Calculations on Ta3MnO8 [Cm] with PET-OMat-S (machine-learned potential) (remark: not the ground state) yield a Hill shear modulus of 49.90 GPa, a Young's modulus E in the Hill approximation of 136.0 GPa, a VRH Poisson's ratio of 0.363, an isotropic aggregate VP of 5.696 km s⁻¹, a transverse sound velocity vt of the polycrystalline aggregate of 2.644 km s⁻¹ and a Debye temperature (elastic) of 367.2 K. Calculations on Cu2B2S3Se [Pc] with PET-OMAD-S (machine-learned potential) yield a Hill shear modulus of 60.94 GPa, a Young's modulus E in the Hill approximation of 155.3 GPa, a Γ-point frequency of the computational cell's topmost phonon branch of 648.0 cm-1, an energy difference ΔE with respect to the C2 arrangement having 50% dissimilar-atom pairs of 2.839 meV/atom, a VRH Poisson's ratio of 0.274 and an isotropic aggregate VP of 6.477 km s⁻¹. Calculations on Cs4Cu2PBi [Amm2] with MACE-MPA-0 (machine-learned potential) yield a Hill shear modulus of 5.77 GPa, a Young's modulus E in the Hill approximation of 15.34 GPa, a VRH Poisson's ratio of 0.329, an isotropic aggregate VP of 2.161 km s⁻¹, a transverse sound velocity vt of the polycrystalline aggregate of 1.092 km s⁻¹ and a Debye temperature (elastic) of 107.9 K. With SevenNet-0 (machine-learned potential), we obtain for BaMnSb [P4/nmm] (remark: not the ground state) a Hill shear modulus of 14.76 GPa, a Young's modulus E in the Hill approximation of 38.60 GPa, a C11 of 63.46 GPa, a C12 of 21.60 GPa, a C13 of 23.81 GPa and a C33 of 40.82 GPa. With SevenNet-0 (machine-learned potential), we obtain for Cr6WSi [Pm-3] a Hill shear modulus of 54.20 GPa, a Young's modulus E in the Hill approximation of 150.7 GPa, a C11 of 319.2 GPa, a C12 of 184.4 GPa, a C44 of 46.82 GPa and a VRH Poisson's ratio of 0.391. Calculations on Zr6N6TeS2 [P-31m] with PET-MAD-S 1.6 (machine-learned potential) yield a Hill shear modulus of 73.15 GPa, a Young's modulus E in the Hill approximation of 188.0 GPa, a C11 of 251.9 GPa, a C12 of 131.6 GPa, a C13 of 82.21 GPa and a C33 of 227.3 GPa. Calculations on Mg2MoO4 [C2/c] with PET-OMat-S+D3(BJ) (machine-learned potential) yield a Hill shear modulus of 15.54 GPa, a Young's modulus E in the Hill approximation of 41.72 GPa, a VRH Poisson's ratio of 0.342, an isotropic aggregate VP of 4.615 km s⁻¹, a transverse sound velocity vt of the polycrystalline aggregate of 2.261 km s⁻¹ and a Debye temperature (elastic) of 298.3 K. With PET-OMat-S (machine-learned potential), we obtain for Pd2Ni [P-3m1] a Hill shear modulus of 58.90 GPa, a Young's modulus E in the Hill approximation of 158.4 GPa, a C11 of 256.5 GPa, a C12 of 132.9 GPa, a C13 of 113.9 GPa and a C33 of 294.2 GPa. Calculations on Ga4C3 [R-3m] (at the lattice parameters of Al4C3) with r²SCAN yield a Hill shear modulus of 124.3 GPa, a Young's modulus E in the Hill approximation of 312.2 GPa, a C11 of 394.6 GPa, a C12 of 152.0 GPa and a C13 of 102.5 GPa. Calculations on MgSn2CdTe4 [P2/m] with GGA-PBEsol yield a Hill shear modulus of 22.38 GPa, a Young's modulus E in the Hill approximation of 58.30 GPa, a VRH Poisson's ratio of 0.302, an isotropic aggregate VP of 3.528 km s⁻¹, a transverse sound velocity vt of the polycrystalline aggregate of 1.877 km s⁻¹ and a Debye temperature (elastic) of 203.5 K. Calculations on Ti3Rh4Ni [P4/mmm] with PET-OMat-S (machine-learned potential) yield a Hill shear modulus of 56.81 GPa, a Young's modulus E in the Hill approximation of 154.8 GPa, a C11 of 248.7 GPa, a C12 of 136.4 GPa, a C13 of 172.6 GPa and a C33 of 232.8 GPa. With MACE-MPA-0 (machine-learned potential), we obtain for Co3Ga2B2 [Cmmm] a Hill shear modulus of 58.09 GPa, a Young's modulus E in the Hill approximation of 158.2 GPa, a VRH Poisson's ratio of 0.362, an isotropic aggregate VP of 5.758 km s⁻¹, a transverse sound velocity vt of the polycrystalline aggregate of 2.679 km s⁻¹ and a Debye temperature (elastic) of 418.3 K. Calculations on K2FeSe2 [Ibam] with GGA-PBEsol yield a Hill shear modulus of 10.96 GPa, a Young's modulus E in the Hill approximation of 28.66 GPa, a largest atomic spin magnetic moment of 3.225 Bohr magnetons, a VRH Poisson's ratio of 0.307, an isotropic aggregate VP of 3.371 km s⁻¹ and a transverse sound velocity vt of the polycrystalline aggregate of 1.779 km s⁻¹. Calculations on MgTiN2 [I-42d] with r²SCAN yield a Hill shear modulus of 65.06 GPa, a Young's modulus E in the Hill approximation of 170.9 GPa, a C11 of 212.3 GPa, a C12 of 115.8 GPa and a C13 of 131.1 GPa. Calculations on Y2ScInN4 [Cmmm] with PET-OMAD-S (machine-learned potential) yield a Hill shear modulus of 106.4 GPa, a Young's modulus E in the Hill approximation of 263.5 GPa, a VRH Poisson's ratio of 0.238, an isotropic aggregate VP of 7.062 km s⁻¹, a transverse sound velocity vt of the polycrystalline aggregate of 4.139 km s⁻¹ and a Debye temperature (elastic) of 578.7 K. With GGA-PBEsol, we obtain for Cs4Rb2SbP [P-6m2] (at the lattice parameters of Cs4K2SbP) a Hill shear modulus of 5.59 GPa, a Young's modulus E in the Hill approximation of 14.76 GPa, a C11 of 23.47 GPa, a C12 of 14.09 GPa, a C13 of 6.39 GPa and a C33 of 22.90 GPa. With PET-OMat-S (machine-learned potential), we obtain for V2Al [Cmcm] a Hill shear modulus of 46.31 GPa, a Young's modulus E in the Hill approximation of 125.9 GPa, a total-energy difference E − E_I4/mmm of 35.99 meV/atom, a VRH Poisson's ratio of 0.359, an isotropic aggregate VP of 6.447 km s⁻¹ and a transverse sound velocity vt of the polycrystalline aggregate of 3.020 km s⁻¹. Calculations on Au2CdGeS3Se [Cm] with PET-OMat-S (machine-learned potential) (remark: doubtful: the cell is unstable against strain in DFT) yield a Hill shear modulus of 9.99 GPa, a Young's modulus E in the Hill approximation of 26.14 GPa, a VRH Poisson's ratio of 0.309, an isotropic aggregate VP of 2.398 km s⁻¹, a transverse sound velocity vt of the polycrystalline aggregate of 1.262 km s⁻¹ and a Debye temperature (elastic) of 143.7 K. With PET-OMat-S (machine-learned potential), we obtain for Mn3PdNi4 [Pmm2] (remark: not the ground state) a Hill shear modulus of 65.25 GPa, a Young's modulus E in the Hill approximation of 170.5 GPa, a VRH Poisson's ratio of 0.307, an isotropic aggregate VP of 5.203 km s⁻¹, a transverse sound velocity vt of the polycrystalline aggregate of 2.748 km s⁻¹ and a Debye temperature (elastic) of 397.8 K. Calculations on CoNiAl2 [Fm-3m] with EAM (force field) yield a Hill shear modulus of 26.99 GPa, a Young's modulus E in the Hill approximation of 75.16 GPa, a C11 of 123.2 GPa, a C12 of 113.4 GPa, a C44 of 68.28 GPa and a VRH Poisson's ratio of 0.393. Calculations on HfTiMo2Si8 [P2] with SevenNet-0 (machine-learned potential) yield a Hill shear modulus of 52.78 GPa, a Young's modulus E in the Hill approximation of 144.0 GPa, a VRH Poisson's ratio of 0.364, an isotropic aggregate VP of 6.328 km s⁻¹, a transverse sound velocity vt of the polycrystalline aggregate of 2.927 km s⁻¹ and a Debye temperature (elastic) of 403.1 K. With SevenNet-l3i5 (machine-learned potential), we obtain for CoNiV2P4 [P-3m1] a Hill shear modulus of 69.74 GPa, a Young's modulus E in the Hill approximation of 187.0 GPa, a C11 of 235.5 GPa, a C12 of 134.6 GPa, a C13 of 191.6 GPa and a C33 of 358.4 GPa. Calculations on ordered PtIn0.75Al0.25 [I4/mmm] with PET-OMAD-S (machine-learned potential) (remark: doubtful: this method may have relaxed the cell to another structure than the given one) yield a Hill shear modulus of 32.70 GPa and a Young's modulus E in the Hill approximation of 91.68 GPa. With SevenNet-0 (machine-learned potential), we obtain for CeCu2Al3 [P6/mmm] a Hill shear modulus of 33.82 GPa, a Young's modulus E in the Hill approximation of 91.01 GPa, a C11 of 131.1 GPa, a C12 of 74.29 GPa, a C13 of 77.77 GPa and a C33 of 169.7 GPa.